Simulation summary

AlCo2Ge in P4/mmm, #123 was studied in hybrid DFT (HSE06), where its density of states within about 0.2 eV of the Fermi level equals 0.207 states/eV per atom, its spin polarisation near the Fermi level equals 8.64 %, its shear modulus (Hill average) equals 88.14 GPa, its Young's modulus (Hill average) equals 227.1 GPa, its elastic constant C11 equals 303.2 GPa and its elastic constant C12 equals 117.3 GPa.

Within DFT (r2SCAN), chalcopyrite CuGaTe2 is found to have a volume of 27.3 Å³ per atom.